Computed values

vacancy-ordered double perovskite Tl2ZrCl6 (space group Fm-3m) by r2SCAN+rVV10 => density 4.85 g/cm³, energy above competing phases -82 meV/atom, cohesive energy 3.86 eV/atom [lab value: density = 4.65 g/cm³]
TiK₂Si₃O₉ (space group R3, no. 146) by DFT (r2SCAN) => density 2.73 g/cm³, energy above competing phases 5 meV/atom, cohesive energy 6.03 eV/atom
YTa₇O₁₉ (yttrium heptatantalate) (space group P-6c2, no. 188) by DFT (r2SCAN) => density 8.29 g/cm³, cohesive energy 7.41 eV/atom
tetragonal sodium tantalate (space group P4/mbm, no. 127) by r2SCAN+rVV10 => density 7.12 g/cm³, energy above competing phases 11 meV/atom, cohesive energy 6.51 eV/atom [lab value: NaTaO3 (perovskite type, Pnma): density = 7.119 g/cm³ (X-ray cell volume)]
CoBi₁₂O₂₀ sillenite by DFT (r2SCAN) => density 9.07 g/cm³, energy above competing phases 1 meV/atom, cohesive energy 3.97 eV/atom
NbBO4 (space group I41/amd) by DFT (r2SCAN) => density 5.23 g/cm³, energy above competing phases -46 meV/atom, cohesive energy 6.76 eV/atom [lab value: density = 5.27 g/cm³ (zircon type, X-ray density)]
Bi₂Cu₂La (space group P4/nmm, no. 129), spin-unpolarized by r2SCAN+rVV10 => density 9.67 g/cm³, cohesive energy 3.87 eV/atom, states at Fermi level 0.27 per eV per atom
SnBa₃S₄ (space group Pm-3m, no. 221) by DFT (r2SCAN) => density 4.38 g/cm³, energy above competing phases 87 meV/atom, cohesive energy 4.53 eV/atom
K3Ca2Cl7 (space group I4/mmm) by r2SCAN+rVV10 => density 2.02 g/cm³, energy above competing phases 60 meV/atom, cohesive energy 3.88 eV/atom
ScY₅N₆ (space group C2/m, no. 12) by DFT (r2SCAN) => density 5.62 g/cm³, energy above competing phases 35 meV/atom, cohesive energy 6.41 eV/atom
La2Al17 (space group R-3m) by r2SCAN+rVV10 => density 3.52 g/cm³, energy above competing phases 23 meV/atom, cohesive energy 3.98 eV/atom, states at Fermi level 0.48 per eV per atom
V2O3(SeO4)2 (space group P21/c) by DFT (r2SCAN) => density 3.20 g/cm³, energy above competing phases 31 meV/atom, cohesive energy 4.47 eV/atom
V5S8 (space group C2/m) by r2SCAN+rVV10 => density 3.82 g/cm³, energy above competing phases -22 meV/atom, cohesive energy 5.01 eV/atom [lab value: density = 3.9 g/cm³ (single crystal, F2/m setting, measured density)]
Ti₇MgLa₂₄O₄₈ (space group Cm, no. 8) by hybrid DFT (HSE06) => density 5.77 g/cm³, energy above competing phases 61 meV/atom
GaV₃C₂ (space group P6₃/mmc, no. 194) by DFT-PBEsol => density 6.42 g/cm³, energy above competing phases -1 meV/atom, states at Fermi level 0.55 per eV per atom
MgGeTeO₆ (space group P321, no. 150) by DFT (r2SCAN) => density 5.65 g/cm³, cohesive energy 4.56 eV/atom
Ga₂BaSe₄ (space group Cccm, no. 66) by DFT (r2SCAN) => density 4.78 g/cm³, energy above competing phases -37 meV/atom, cohesive energy 3.83 eV/atom [lab value: density = 4.78 g/cm³ (SrAl2Se4 type, directly measured density)]
Sn₂PdNi (space group P2₁/m, no. 11) by DFT (r2SCAN) => density 9.17 g/cm³, energy above competing phases 42 meV/atom, cohesive energy 4.13 eV/atom, states at Fermi level 0.38 per eV per atom
PtCs₂C₂ (space group P-3m1, no. 164) by DFT (r2SCAN) => density 5.51 g/cm³, energy above competing phases -50 meV/atom, cohesive energy 4.63 eV/atom
InNi₂Gd₂ (space group Cmmm, no. 65) by DFT (r2SCAN) => density 8.77 g/cm³, energy above competing phases -22 meV/atom, cohesive energy 4.43 eV/atom, states at Fermi level 0.60 per eV per atom
Pd₂BaGeAs (space group I4/mmm, no. 139) by DFT (r2SCAN) => density 7.84 g/cm³, energy above competing phases 53 meV/atom, cohesive energy 4.18 eV/atom, states at Fermi level 0.38 per eV per atom
AgTaP₄O₁₃ (space group P2₁2₁2₁, no. 19) by DFT (r2SCAN) => density 4.01 g/cm³, energy above competing phases -5 meV/atom, cohesive energy 5.52 eV/atom
V2Cu (space group P21/m) by DFT (r2SCAN) => density 7.16 g/cm³, energy above competing phases 18 meV/atom, cohesive energy 4.40 eV/atom, states at Fermi level 0.64 per eV per atom
ilmenite NiTiO3 (space group R-3) by DFT (r2SCAN) => density 5.13 g/cm³, energy above competing phases -7 meV/atom, cohesive energy 6.05 eV/atom [lab value: density = 5.08 g/cm³]